optB88-vdW run on cubic Ge7C [P-43m], neutral Ge monovacancy (VGe) (next to 1 C), 32-atom cell finished: average DOS within approximately ±0.4 eV of the Fermi level = 0.255 states/eV per atom
HSE run on orthorhombic strontium palladium antimonide Sr3Pd4Sb4 [Pmmm], neutral Pd-on-Sb antisite defect (PdSb) (10-fold site), 33-atom cell finished: average DOS within approximately ±0.4 eV of the Fermi level = 0.264 states/eV per atom
r2SCAN+rVV10 run on tetragonal yttrium nickel copper arsenide Y2Ni4CuAs3 [P-4m2], neutral Y self-interstitial (Y_i), 30-atom cell finished: average DOS within approximately ±0.4 eV of the Fermi level = 0.466 states/eV per atom
r2SCAN+SOC run on tetragonal Mg-Ag-Cu compound MgAg2Cu [I-4m2], neutral Mg monovacancy (VMg), 36-atom cell finished: average DOS within approximately ±0.4 eV of the Fermi level = 0.288 states/eV per atom
rev-vdW-DF2 run on monoclinic copper silver chloride CuAgCl8 [C2] finished: average DOS within approximately ±0.4 eV of the Fermi level = 0.434 states/eV per atom
PBEsol+U run on rhombohedral Ti2CSb [R-3m], neutral interstitial O (O_i), 28-atom cell finished: average DOS within approximately ±0.4 eV of the Fermi level = 0.673 states/eV per atom
DFT-LDA run on cubic niobium-tin finished: average DOS within approximately ±0.4 eV of the Fermi level = 1.185 states/eV per atom
HISS run on rhombohedral La2AsTe [R3m], I at the Te position (ITe), 1 in 13 finished: average DOS within approximately ±0.4 eV of the Fermi level = 0.441 states/eV per atom
HSE run on tetragonal Ca-Pt-Pd-Ga compound CaPtPdGa2 [I-4m2], Sn at the Ga position (SnGa), 1 in 10 finished: average DOS within approximately ±0.4 eV of the Fermi level = 0.412 states/eV per atom
HSE run on monoclinic Sb4CuNiC2S4 [Cm] finished: average DOS within approximately ±0.4 eV of the Fermi level = 0.165 states/eV per atom
SG4 run on monoclinic Y-Pd-Zn compound YPd4Zn8 [C2/m], neutral Zn monovacancy (VZn) (site 1 of 4), 26-atom cell finished: average DOS within approximately ±0.4 eV of the Fermi level = 0.433 states/eV per atom
GGA-PBEsol run on Ge3Si [R-3], neutral Ge vacancy, 64-atom cell finished: average DOS within approximately ±0.4 eV of the Fermi level = 0.188 states/eV per atom
GGA-PBEsol run on tetragonal Mg-Cu-Zn compound MgCu2Zn4 [I4/mmm] finished: average DOS within approximately ±0.4 eV of the Fermi level = 0.295 states/eV per atom
r2SCAN+SOC run on tetragonal Pd-Ag-Au compound Pd10AgAu [P4/mmm] finished: average DOS within approximately ±0.4 eV of the Fermi level = 1.347 states/eV per atom
GGA-PBEsol run on tetragonal palladium indium antimonide Pd9In2Sb [P4/mmm], Cd at the In position (CdIn), 1 in 8 finished: average DOS within approximately ±0.4 eV of the Fermi level = 0.626 states/eV per atom
BEEF-vdW run on trigonal Y2Cu2GeSn [P3m1], neutral Sn monovacancy (VSn), 24-atom cell finished: average DOS within approximately ±0.4 eV of the Fermi level = 0.394 states/eV per atom